Calculated properties

cubic GaAs, nearest-neighbor N_As–Ga_As pair, charge +1, spin 1/2, about C1 symmetry, nucleus: As with 4 Ga at 2.45 to 2.47 Å, 3.83 Å from the atom with the most spin by PBEsol on HSE06 geometries => ⁷⁵As NQCC 28.8 MHz, Voronoi atomic spin population ρ 0.039 electrons